When a Hf3NbC2Si2(11-20) slab (space group P3m1, no. 156) (t_film = 8.0 Å) is calculated with DFT-PBEsol, the D(E) averaged from about 0.2 eV below to about 0.2 eV above EF is 0.441 states/eV per atom.
When a (001) thin film of Pd-Ni compound Pd2Ni (~12 Å thick ({110} of the parent cubic lattice)) is calculated with mBEEF, the D(E) averaged from about 0.2 eV below to about 0.2 eV above EF is 0.765 states/eV per atom, the spin polarization near the Fermi level is -54.72 % and the largest local magnetic moment (spin contribution) is 1.248 Bohr magnetons.
We ran BLYP on the (001) surface of V2Mo13 (space group P-1) (12.7 Å film) and found that its D(E) averaged from about 0.2 eV below to about 0.2 eV above EF is 0.802 states/eV per atom.
When the (010) surface of V11Cr (space group Cmmm) (12.5 Å film) is calculated with DFT-HSE06, the D(E) averaged from about 0.2 eV below to about 0.2 eV above EF is 1.138 states/eV per atom.